Calculated properties

HF-assisted peracetic acid oxidation of the Si–H bond in Si(SiH3)F2-H in water (Si cluster model), extra explicit H2O: 3, etchant: 1 M and preassociated, oxidation: multistep by LC-ωPBE-D3(BJ)/SMD//B3LYP-D4 (remark: this method missed its lab check; the change with temperature is unreliable) -> log10 of the per-bond transition state theory rate in s⁻¹ at 80 °C with 1 M preformed etchant complex -2.1
gas-phase reaction CuI + CH3CH(CH3)OH → Cu(CH3CH(CH3)O) + HI by CCSD(T)//ωB97X-D3(BJ) (remark: the same calculation in ωB97M-V missed its lab check on transition metals' reaction enthalpies) -> heat of reaction ΔH at 298 K 154.7 kJ mol⁻¹
TS for gas-phase activation of NH3 by RhH(PF3)3 via oxidative addition to form RhH2(NH2)(PF3)3, singlet pathway by ωB97X-D3(BJ) -> breaking nitrogen–hydrogen bond distance 1.58 Å, N–H Mayer BO (bond being broken) 0.20, r(Rh–N) for the bond being formed 2.14 Å, BO_Mayer(Rh–N) of the forming bond 0.73, r(Rh–H) for the bond being formed 1.58 Å, BO_Mayer(Rh–H) of the forming bond 0.69
the first transition state in the aqueous cleavage of the Ge-O bond of GeH(SiH3)2-OH (a cluster model of SiGe) by acid hydrolysis with H3O⁺, 3 further explicit waters, etchant at 1 mol/L, associative path; at this point: Ge-O forms and H transfer by B3LYP-D4/C-PCM -> germanium–oxygen separation along the bond to the leaving group 1.944 Å, magnitude of the imaginary vibrational frequency 536 cm^-1, bond-forming Ge–O distance 2.674 Å, angle between the incoming and leaving groups at the reaction center 178 deg
hafnon (HfO4Si), nearest-neighbor V_O–Ti_Hf pair, charge -2, spin 1, about Cs symmetry, nucleus: Ti with 6 O at 2.21 to 2.55 Å, part of the defect and with the most spin by DD-PBE0 on HSE06 geometries (remark: transition-metal guests' couplings missed their lab check; the orbital term is left out, and may be large) -> ⁴⁷Ti anisotropic hyperfine coupling b (A∥ = a + 2b) -5.96 MHz
NiSi(010) (clean surface, Pnma indexing, b = shortest axis), C atom (bonded to 3 H and C; one of 6 alike) of intact adsorbed W(NtBu)2(NMe2)2, θ = 0.44 nm⁻² by r2SCAN ΔSCF on r2SCAN+rVV10 geometries (remark: not checked against measurements; the thin slab distorts; the surface is metastable, as it has a lower form; partly dissociated, with a bond stretched by over 18%) -> initial-state part of the C 1s shift (relative to C bonded to 3 H and C in gaseous W(NtBu)2(NMe2)2, after adding the adsorbate-free surface's work function) 1.35 eV
the gas-phase protolysis Al(C2H5)3 + CH3SH → Al(C2H5)2(CH3S) + C2H6 by CCSD(T)//ωB97X-D3(BJ) -> heat of reaction ΔH at 298 K -124.3 kJ mol⁻¹
zinc-blende AsGa, nearest-neighbor V_As–Ga_As pair, charge 0, spin 1/2, about C1 symmetry, nucleus: Ga with 1 Ga at 2.41 Å and 3 As at 2.45 to 2.50 Å, 2.41 Å from the atom with the most spin by HSE06 (remark: rough, as it's sensitive to the k-mesh; the isotropic part lacks core polarization) -> smallest-magnitude principal value of the ⁶⁹Ga hyperfine tensor 37.7 MHz, ⁶⁹Ga A-tensor eigenvalue of intermediate magnitude 39.3 MHz, largest-magnitude principal value of the ⁶⁹Ga hyperfine tensor 55.8 MHz
ordered Hf0.5Zr0.5O2 (space group Pc, #7), nearest-neighbor W_Hf–Si_Hf pair, +2 charge state, polar o-phase, Hf and Zr ordered on alternate (001) planes by r2SCAN (remark: such values missed their lab check) -> initial-state chemical shift of the oxygen 1s binding energy, referenced to the perfect lattice, for the atom with the higher value of 2 distinct kinds lying 2.9 Å from the centre of the defect 0.74 eV, oxygen 1s initial-state core-level shift (CLS) in binding energy with respect to the pristine crystal, for the one atom with the lower value among 2 inequivalent types 3.2 Å from the center of the defect 0.65 eV, initial-state chemical shift of the oxygen 1s binding energy, referenced to the perfect lattice, for the atom with the higher value of 2 distinct kinds lying 3.2 Å from the centre of the defect 0.97 eV, initial-state ΔBE(O 1s) vs. defect-free crystal (single atom at r = 3.4 Å from defect center) 0.28 eV, initial-state ΔBE(O 1s) vs. defect-free crystal (single atom at r = 3.6 Å from defect center) 0.70 eV, initial-state ΔBE(O 1s) vs. defect-free crystal (single atom at r = 3.8 Å from defect center) 1.36 eV
pristine Ni(111), ordered monolayer of the carboxylic acid C5H10O2 (R-COOH → RCOO* + ½ H2, R = butyl) by r2SCAN+rVV10 on rev-vdW-DF2 geometries (remark: not checked against measurements; a small difference, which magnifies errors) -> reaction energy per additional molecule as coverage goes from 3.85 to 4.81 nm⁻² (negative if favourable) -1.4 eV, reaction energy per additional molecule as coverage goes from 4.81 to 5.50 nm⁻² (negative if favourable) -1.2 eV
α-cristobalite SiO2(101) with a single-silanol density of 4.9 nm⁻², band of the Si-O stretch of O bonded to Hf and Si (mixed with the Hf-O stretch of O bonded to Hf and Si; one mode per cell) at the reacting site after the step O-HfCl3* + H2 → O-HfHCl2* + HCl (earlier: HfCl4 binds at O-H and loses Cl as HCl), simulation cell of 1.6 nm² by rev-vdW-DF2 (remark: not checked against measurements; the product may have lower forms) -> per-cell infrared absorption intensity for light polarized normal to the surface 290 km/mol
amorphous gallium-zinc oxide (5:1 Ga:Zn), O atom (bonded to 2 Ga and 1 Zn at 1.87 to 1.92 Å), quenched structure 4, no defects by LAK on r2SCAN geometries (remark: such values missed their lab check; a learned potential made the glass) -> ¹⁷O C_Q 5.04 MHz
(CH3)2NNH2 adsorbed on Ir(111) precovered with 1.9 (EtCp) per nm², 1.61 nm² cell by RPBE//rev-vdW-DF2 (remark: the same calculation in rev-vdW-DF2 missed its lab check on clean surfaces) -> adsorption energy ΔE_ads (exothermic negative) -0.05 eV
a-Al2O3/a-InGaZnO4 stack, O atom (bonded to 1 H at 0.97 Å, 1 Zn at 2.04 Å and 2 In at 2.27 to 2.36 Å; bonded to the added H; 7.0 Å into the amorphous InGaZnO4 from the interface) at an O vacancy with added 2 H (charge +4; 6.3 Å into the amorphous InGaZnO4 from the interface) in a stack by HSE06 (remark: one small model of the interface; includes a wider rearrangement of the stack; an unsure alignment; the passivant doesn't stay bonded at the defect) -> q_IAO(O) in the ground state -0.86 e
palladium silicide Pd2Si (space group P-62m, #189), V_Pd–He complex, lowest-energy Pd site, He coordinated by 5 Si and 12 Pd by r2SCAN (remark: rough, from a coarse k-mesh) -> trace of the relaxation volume tensor 0.2 Å³
clean (001) face of HfO2 in the monoclinic phase, surface Hf atom (bonded to 6 O, and to O of the adsorbate; 1.0 Å below the adsorbate-free surface's top heavy atom) beside reacted Si(OEt)4 (split into C6H15O3Si (on Hf and O) and C2H5O (on Hf)), θ = 0.95 nm⁻² by r2SCAN ΔSCF on r2SCAN+rVV10 geometries (remark: its lab check passed, but had no case like this; the surface is metastable, as it has a lower form; other products may be lower; less sure for a transition metal in a compound) -> Hf 4f7/2 relative binding energy (substrate line set to zero) -0.16 eV, initial-state Hf 4f7/2 chemical shift referenced to the substrate signal -0.27 eV, Hf 4f7/2 XPS shift due to final-state effects, measured from the substrate's own peak 0.11 eV